First-principles data

Li4Mg2SiSe2 in P-3m1 by r2SCAN => shear modulus 34 GPa, Young's modulus 80 GPa